Task: estimate the vdW-DF2 result for VZnCd2Pb3 (C2/m) (remark: not the ground state; doubtful: it includes the strain energy of another functional's geometry).
Answer: enthalpy of formation 0.47 eV atom⁻¹

Q: What does GGA-PBEsol give for RaTiF6 (R-3m)?
A: The enthalpy of formation is -3.67 eV atom⁻¹.

Task: estimate the GGA-PBEsol result for Mo4C3 (R-3m).
Answer: enthalpy of formation -0.03 eV atom⁻¹

As measured, TeO2 (P41212) has a formation enthalpy of -77.1 kcal/mol (298 K).
Q: What does r2SCAN+D3(BJ) give for TeO2 (P-421m)?
A: The enthalpy of formation is -1.14 eV atom⁻¹.

Task: estimate the HSE result for Si2CSn (Ama2) (remark: doubtful: it includes the strain energy of another functional's geometry).
Answer: enthalpy of formation 0.52 eV atom⁻¹

Experimentally, AgSbS2 (phase not stated) has a formation enthalpy of -103 kJ/mol (298 K, EMF).
Q: What does LDA give for AgSbS2 (R-3m)?
A: The enthalpy of formation is -0.25 eV atom⁻¹.

Q: What does mBEEF give for Zn4SiGe3As8 (C2) (remark: doubtful: it includes the strain energy of another functional's geometry)?
A: The enthalpy of formation is -0.18 eV atom⁻¹.

Task: estimate the HSE result for Y4AgZn (P4/mmm) (remark: doubtful: it includes the strain energy of another functional's geometry).
Answer: enthalpy of formation -0.23 eV atom⁻¹

Q: What does HSE give for MgGe3S2Se2 (R-3m) (remark: doubtful: it includes the strain energy of another functional's geometry)?
A: The enthalpy of formation is -0.46 eV atom⁻¹.

Task: estimate the MS0 result for RhRu7 (Fm-3m).
Answer: enthalpy of formation 0.10 eV atom⁻¹

Task: estimate the MACE-MPA-0 (machine-learned potential) result for Fe3Co4Si (I41/amd).
Answer: enthalpy of formation -0.20 eV atom⁻¹

Task: estimate the MS-B86bl result for HfTaSe3Te (Pm) (remark: doubtful: it includes the strain energy of another functional's geometry).
Answer: enthalpy of formation -0.86 eV atom⁻¹